{"formula": "Ag1 Br8 Fe2 Rb1", "sg": "P-3, no. 147", "xc": "r2SCAN+U+rVV10", "conduction-band density-of-states effective mass [m_0]": 13, "conduction-band effective DOS at 300 K [per cm³]": 1.2e+21, "separation between the lowest conduction band and the next one of the same spin [eV]": 0.00, "hole effective mass [m_0]": 5.6, "mdh* [m_0]": 6.3, "effective density of states in the valence band at 300 K [per cm³]": 4e+20}
{"formula": "Na3 S6 U1 V2", "sg": "C2/m, no. 12", "xc": "r2SCAN", "atomic volume [Å³/atom]": 19.8}
{"formula": "La12 Mg1 Ni6", "sg": "Im-3, no. 204", "xc": "r2SCAN", "stiffness coefficient c11 [GPa]": 61.5, "stiffness coefficient c12 [GPa]": 24.6, "stiffness coefficient c44 [GPa]": 11.4}
{"formula": "Al5 Fe1 Mn4", "sg": "P4/mmm, no. 123", "xc": "r2SCAN", "atomic volume [Å³/atom]": 13.7}
{"formula": "Ni9 Sb2 Ta1", "sg": "P4/mmm, no. 123", "xc": "r2SCAN", "average atomic basin volume of tantalum from Bader analysis [Å³]": 12.4, "average atomic basin volume of nickel from Bader analysis [Å³]": 11.5, "average atomic basin volume of antimony from Bader analysis [Å³]": 16.6}
{"formula": "Rh5 Ti6 V1", "sg": "Cmmm, no. 65", "xc": "r2SCAN", "plasma energy [eV]": 3.64, "root-mean-square Fermi velocity [×10⁵ m/s]": 3.28, "ρ0λ product [×10⁻¹⁶ Ω m²]": 13.0, "lowest Drude plasma frequency [eV]": 2.99, "ħω_p (max) [eV]": 4.53, "ρ0λ along the best axis [×10⁻¹⁶ Ω m²]": 8.62}
{"formula": "K3 Na1 O7 V2", "sg": "C2/m, no. 12", "xc": "r2SCAN", "average Bader charge of K [e]": 0.86, "average Bader charge of Na [e]": 0.89, "average Bader charge of V [e]": 2.21, "average Bader charge of O [e]": -1.13}
{"formula": "Cu1 Pd1 Se1", "sg": "C2/m, no. 12", "xc": "r2SCAN", "average Bader charge of Cu [e]": 0.34, "average Bader charge of Pd [e]": 0.00, "average Bader charge of Se [e]": -0.34}
{"formula": "Pt3B", "sg": "P2221", "xc": "r2SCAN", "platinum 5d density of states at the Fermi energy per eV per platinum atom": 0.47, "boron 2p density of states at the Fermi energy per eV per boron atom": 0.16}
{"formula": "Ga4 Mg1 Pd1", "sg": "Cmcm, no. 63", "xc": "r2SCAN", "density of electronic states at εF [per eV per atom]": 0.29}
{"formula": "Ge2 La1 Pt2", "sg": "P21/m, no. 11", "xc": "r2SCAN", "interband contribution to ε2 at 0.5 eV": 60, "interband contribution to ε2 at 0.75 eV": 46, "interband contribution to ε2 at 1 eV": 32, "interband contribution to ε2 at 1.25 eV": 25, "interband contribution to ε2 at 1.5 eV": 18, "interband contribution to ε2 at 2 eV": 13}
{"formula": "Ge1 La7 P5", "sg": "Cmcm, no. 63", "xc": "r2SCAN+rVV10", "lanthanum 5d density of states at the Fermi energy per eV per lanthanum atom": 0.35, "lanthanum 4f density of states at the Fermi energy per eV per lanthanum atom": 0.029, "germanium 4s density of states at the Fermi energy per eV per germanium atom": 0.005, "germanium 4p density of states at the Fermi energy per eV per germanium atom": 0.13, "phosphorus 3p density of states at the Fermi energy per eV per phosphorus atom": 0.041}